Computed values

ordered AlSb₀.₅As₀.₅ (space group Pmc2₁, #26) (superlattice, 1/1 stacking) was studied in PBE+D3(BJ), where its calculated E_gap equals 0.91 eV.

Within PET-OMAD-S (machine-learned potential), ordered Sn₀.₅Si₀.₂₅Ge₀.₂₅ (space group P2/m, #10) (superlattice, 1/1 stacking) is found to have a cell volume per atom of 27.6 A^3/atom.

Within PBE, ordered Ti₀.₅Zr₀.₅N (space group P6̄m2, #187) is found to have a cell volume per atom of 10.9 A^3/atom.

Within PBE, zinc blende GaN is found to have a ρ of 5.907 g/cm3, a mean NN distance of 1.970 Å, a lattice constant a of 4.549 Å and a mean interatomic distance between gallium and its 4 nearest neighbouring atoms of 1.970 Å. When GaN (F-43m) is measured, the density is 6.02 g/cm³ (zinc blende, 300 K, X-ray density) and a = 4.511 Å (cubic (c-GaN), 300 K).

Within PBE+D3(BJ), AlVSe₂S₂ (space group Pm, #6) (superlattice, 1/1 stacking) is found to have a total magnetic moment per atom of 0.04 μ_B/atom.

A two-dimensional crystal of PtSSe (bilayer, 180° twist, Se on top of Se) was studied in HSE06, where its calculated smallest direct gap equals 1.834 eV.

Within PBE, MAX-phase Ti₂GaC is found to have a N(E) within ~0.4 eV of EF of 0.377 states/eV per atom.

Within rev-vdW-DF2, ordered Hf₀.₅Ti₀.₅Si (space group Pmc2₁, #26) (superlattice, 3/3 stacking) is found to have a N(E) within ~0.4 eV of EF of 0.363 states/eV per atom.

ordered CsCdBr₁.₅Cl₁.₅ (space group R3̄m, #166) (superlattice, 1/1 stacking) was studied in PBEsol, where its mh* (harmonic average over directions) equals 0.541 m0, its Hill shear modulus equals 14.88 GPa, its E_VRH equals 38.73 GPa, its Hill-averaged Poisson ratio equals 0.301, its polycrystalline longitudinal sound velocity equals 3.395 km s⁻¹ and its isotropic aggregate VS equals 1.811 km s⁻¹.

wurtzite ZnO (space group P63mc) was studied in PBEsol+D3(BJ), where its electron effective mass m* equals 0.12 m0. In experiments on ZnO (P63mc), the electron mass is 0.28 m_e (hexagonal (C6v), single crystal).

intermetallic FePdNiPt (space group P4/mmm, #123) (superlattice, 2/2 stacking) was studied in WC, where its total magnetic moment per atom equals 1.13 μ_B/atom.

the tantalum niobium nitride TaNb₅N₆ (space group P6̄2m, #189) was studied in LDA, where its calculated E_gap equals 0.00 eV.

Within PBE, the silver yttrium telluride AgYTe₂ (space group I4̄2d, #122) is found to have an electron effective mass m* of 0.67 m0.

intermetallic CoIr (space group R3̄m, #166) (superlattice, 2/2 stacking) was studied in PBE, where its total magnetic moment per atom equals 0.86 μ_B/atom.

the iron cobalt nickel boride Fe₂CoNiB₄ (space group Pm, #6) (superlattice, 2/2 stacking) was studied in PBE, where its ρ equals 7.166 g/cm3, its mean NN distance equals 1.961 Å, its lattice constant a equals 5.332 Å, its b equals 2.982 Å, its length of lattice vector c equals 7.945 Å and its cell angle beta (conventional cell) equals 90.04 °.

Within r2SCAN, the zirconium tungsten tin sulfide ZrWSn₂S₈ (space group C2/m, #12) is found to have a calculated E_gap of 0.00 eV.